Simulation summary

Q: What does DFT (PBEsol) give for Fe4PdPtB4 [P4/m] (spins ferromagnetic)?
A: The net magnetic moment is 0.7 μB/atom.

Q: What does DFT-LDA give for FeBi2 [No. 140] (collinear uudd ordering)?
A: The net magnetic moment is 0.0 μB/atom.

Task: estimate the DFT-LDA result for MnCo3Pt2Ni2 [No. 115] (at a pressure of 4 GPa).
Answer: net magnetic moment 1.1 μB/atom

Task: estimate the DFT (PBEsol) result for CaMoF6 [R-3m] (on the lattice of SrMoF6).
Answer: net magnetic moment 0.2 μB/atom

Q: What does DFT (PBEsol) give for Co2Pd3Pt3 [No. 69] (remark: not the ground state)?
A: The net magnetic moment is 0.0 μB/atom.

Task: estimate the DFT (PBEsol) result for UCu2As2 [No. 164].
Answer: net magnetic moment 0.4 μB/atom

Task: estimate the DFT (PBEsol) result for Heusler FeCo2Ge (+2% (001) biaxial strain).
Answer: net magnetic moment 1.3 μB/atom
As measured, unstrained FeCo2Ge (Fm-3m) has a saturation moment per atom of 1.39 μB (at 4.2 or 5 K).

Q: What does r2SCAN meta-GGA give for MnCo2Zn3 [No. 65]?
A: The net magnetic moment is 1.0 μB/atom.

Q: What does AM05 give for Cr2Fe [No. 69]?
A: The net magnetic moment is 0.6 μB/atom.

Q: What does DFT-LDA give for MgVO3 [No. 63] (+2.4% equibiaxial strain in (100), other strain components zero)?
A: The net magnetic moment is 0.2 μB/atom.

Q: What does HSE06 hybrid DFT give for Eu2H3Br [No. 164]?
A: The net magnetic moment is 2.3 μB/atom.

Task: estimate the DFT (PBEsol) result for Mg4VO5 [I4/m] (spins parallel).
Answer: net magnetic moment 0.3 μB/atom